Simulation summary

Crystal, Symmetry, Theory, Debye temperature derived from elastic moduli [K]
Rb2CaZn2Se3S, Cm, HSE06, 215.4